Calculated properties

Within DFT (PBEsol), the (10-11) face of ScInO3 [R-3] (d_slab = 13.2 Å) is found to have a conduction band minimum below the vacuum level of 3.67 eV.
A (010) film of SnSiO4 (about 10 Å thick ({110} on the underlying tetragonal axes)) was studied in HSEsol, where its conduction band minimum below the vacuum level equals 5.51 eV.
The (110) face of Pb4SSe3 [P4/mmm] (d_slab = 12.1 Å) was studied in HSE06 hybrid DFT (remark: doubtful: the k-points may have missed a band edge, or a crossing of bands), where its conduction band minimum below the vacuum level equals 3.13 eV.
Within DFT (PBE), the (001) face of HT-clinoenstatite MgSiO3 (d_slab = 9.9 Å) is found to have a conduction band minimum below the vacuum level of 3.17 eV.
Within PBE0@PBE, a sheet of Sn2NBr [Pmn21] (1 layer) is found to have a conduction band minimum below the vacuum level of 4.40 eV.
Within DFT (PBEsol), the (010) face of monoclinic NaOH [P2_1/m] (d_slab = 5.1 Å) is found to have a conduction band minimum below the vacuum level of 1.71 eV.
Within DFT (PBEsol), the (010) face of HfZrO4 [Pmmn] (d_slab = 3.6 Å) is found to have a conduction band minimum below the vacuum level of 2.52 eV.
The (001) face of orthorhombic SrCuO2 (d_slab = 8.0 Å) was studied in DFT (PBE), where its conduction band minimum below the vacuum level equals 3.34 eV.